Calculated properties

We ran vdW-DF2 on wurtzite SZn ((10-10) in-plane biaxial strain of -1%) and found that its elastic strain energy is 1.690 meV per atom and its mean in-plane stress σ_∥ (positive = tensile) is -1.178 GPa.